DFT results

When interstitial O near the interface of amorphous Al2O3 on amorphous InGa3Zn2O8 (6.4 Å into the amorphous InGa3Zn2O8 from interface 2, bonded to 1 O at charge +2, bonded to 1 Ga + 2 In + 1 Zn at charge -2) is calculated with TASK (remark: one site in one model; shallow levels aren't counted; the defect moves or rebonds away from this site), the stable defect charge at EF − EV = 0, with EV that of a-InGa3Zn2O8 is 2 e and the stable charge q with the Fermi energy at the amorphous InGa3Zn2O8 conduction-band edge is -2 e.

When N replacing O near the interface of an amorphous HfO2 layer on amorphous InGa3Zn2O8 (6.4 Å into the a-InGa3Zn2O8 from interface 1) is calculated with hybrid DFT (HSE06) (remark: one site in one model; shallow levels aren't counted), the stable defect charge at EF − EV = 0, with EV that of a-InGa3Zn2O8 is 1 e and the stable charge q with the Fermi energy at the amorphous InGa3Zn2O8 conduction-band edge is -1 e.